{"compound": "low-density a-InGaZnO4 model with ρ = 5.24 g·cm⁻³", "system": "Ga atom (bonded to 4 O at 1.80 to 1.87 Å), defect-free, quenched sample 1", "method": "r2SCAN with semicore states", "remark": "such values missed their lab check; a learned potential made the glass", "⁷¹Ga QCC (C_Q) [MHz]": -14.2}
{"compound": "amorphous In-Ga-Zn oxide (In:Ga:Zn = 5:1:6)", "system": "Ga atom (bonded to 5 O; 3.97 Å from the defect) at an O vacancy holding one H (charge +1; as H on metal; the missing O was bonded to 1 In and 3 Zn; nearest metals Zn at 1.8 Å, In at 2.1 Å, Zn at 2.4 Å, Zn at 2.4 Å and In at 3.6 Å)", "method": "LAK on r2SCAN geometries", "remark": "such values missed their lab check; a learned potential made the glass", "⁷¹Ga QCC (C_Q) [MHz]": -23.4}
{"compound": "amorphous In-Ga-Zn-O (In:Ga:Zn = 2:3:1)", "system": "Ga atom (bonded to 5 O at 1.89 to 2.03 Å), defect-free, quenched sample 2", "method": "HSE06 on r2SCAN geometries", "remark": "such values missed their lab check; a learned potential made the glass; the sign means little, as η is near 1", "⁷¹Ga QCC (C_Q) [MHz]": 13.6}
{"compound": "amorphous In-Ga-Zn-O (In:Ga:Zn = 2:2:1)", "system": "Ga atom (bonded to 5 O at 1.90 to 2.02 Å), defect-free, quenched sample 3", "method": "r2SCAN with semicore states", "remark": "such values missed their lab check; a learned potential made the glass", "⁷¹Ga QCC (C_Q) [MHz]": 10.7}
{"compound": "amorphous Ga2O3", "system": "Ga atom (bonded to 5 O at 1.87 to 1.98 Å) (the higher in coupling of 2 such), defect-free, quenched sample 4", "method": "r2SCAN with semicore states", "remark": "such values missed their lab check; a learned potential made the glass; the sign means little, as η is near 1", "⁷¹Ga QCC (C_Q) [MHz]": 17.0}
{"compound": "amorphous oxide of In and Ga in the atomic ratio 1:1", "system": "Ga atom (neighbours O at 1.82, 1.82 and 1.97 Å; H at 1.54 Å; nearest metal Ga at 2.91 Å; 1.54 Å from the defect) at an O vacancy holding two H (charge 0; as two H on metals; the missing O was bonded to 1 In and 2 Ga; nearest metals Ga at 1.9 Å, Ga at 2.0 Å, In at 2.2 Å, In at 3.5 Å and Ga at 3.7 Å)", "method": "LAK on r2SCAN geometries", "remark": "such values missed their lab check; a learned potential made the glass", "⁷¹Ga QCC (C_Q) [MHz]": 31.1, "EFG asymmetry parameter η": 0.19}
{"compound": "amorphous In-Ga-Zn oxide (In:Ga:Zn = 1:1:4)", "system": "Ga atom (with a share of the trapped electrons; neighbours O at 1.84, 1.86 and 1.90 Å; nearest metal Zn at 2.51 Å; 1.63 Å from the defect) at an O vacancy (charge 0; the missing O was bonded to 1 Ga and 2 Zn; nearest metals Zn at 1.5 Å, Ga at 1.6 Å, Zn at 1.8 Å, Zn at 3.4 Å and In at 3.6 Å)", "method": "LAK on r2SCAN geometries", "remark": "such values missed their lab check; a learned potential made the glass", "⁷¹Ga QCC (C_Q) [MHz]": 14.7, "EFG asymmetry parameter η": 0.87}
{"compound": "amorphous In-Ga-Zn oxide (In:Ga:Zn = 2:1:2)", "system": "Ga atom (bonded to 4 O at 1.83 to 1.92 Å), defect-free, quenched sample 4", "method": "r2SCAN with semicore states", "remark": "such values missed their lab check; a learned potential made the glass", "⁷¹Ga QCC (C_Q) [MHz]": 13.7}
{"compound": "amorphous oxide of In and Ga in the atomic ratio 1:5", "system": "Ga atom (bonded to 4 O; 2.97 Å from the defect) at interstitial H (charge -1; as a hydroxyl; nearest metals Ga at 2.4 Å, Ga at 2.4 Å, In at 2.5 Å, In at 2.6 Å and Ga at 3.0 Å)", "method": "LAK on r2SCAN geometries", "remark": "such values missed their lab check; a learned potential made the glass; metals trap two of the electrons, and in HSE06 such forms are almost never as stable as charge +1", "⁷¹Ga QCC (C_Q) [MHz]": 9.7}
{"compound": "amorphous oxide of Ga and Zn in the atomic ratio 5:1", "system": "Ga atom (bonded to 5 O; 3.31 Å from the defect) at an O vacancy holding one H (charge -1; as H on metal; the missing O was bonded to 2 Ga and 2 Zn; nearest metals Ga at 1.4 Å, Ga at 1.7 Å, Ga at 2.1 Å, Ga at 3.0 Å and Ga at 3.6 Å)", "method": "HSE06 on r2SCAN geometries", "remark": "such values missed their lab check; a learned potential made the glass; metals trap two of the electrons, and in HSE06 such forms are almost never as stable as charge +1", "⁷¹Ga QCC (C_Q) [MHz]": -32.2}
{"compound": "amorphous In-Ga-Zn oxide (In:Ga:Zn = 1:2:1)", "system": "Ga atom (bonded to 4 O; 3.84 Å from the defect) at an O vacancy holding one H (charge -1; as H on metal; the missing O was bonded to 1 In and 2 Ga; nearest metals In at 1.6 Å, Ga at 1.7 Å, Ga at 2.0 Å, Zn at 3.4 Å and In at 3.8 Å)", "method": "r²SCAN", "remark": "such values missed their lab check; a learned potential made the glass; metals trap two of the electrons, and in HSE06 such forms are almost never as stable as charge +1", "⁷¹Ga QCC (C_Q) [MHz]": 19.0, "EFG asymmetry parameter η": 0.57}
{"compound": "amorphous In-Ga-Zn-O (In:Ga:Zn = 1:3:2)", "system": "Ga atom (bonded to 4 O at 1.84 to 1.88 Å), defect-free, quenched sample 4", "method": "LAK on r2SCAN geometries", "remark": "such values missed their lab check; a learned potential made the glass", "⁷¹Ga QCC (C_Q) [MHz]": -17.0}